Simulation summary

Task: estimate the r2SCAN meta-GGA result for ilmenite zinc metastannate.
Answer: density 6.76 g/cm³ and cohesive energy 4.37 eV/atom

Q: What does r2SCAN meta-GGA give for AuCuAgNaS2 (Cc)?
A: The energy of formation is -0.49 eV/atom.